Computed values

Within RPBE, LuCuSe2 (P21/c) (compare: mixture) is found to have a volume calculated with the RPBE functional of 21.51 Å³ per atom and an energy of formation E_f at the RPBE level of -1.050 eV per atom.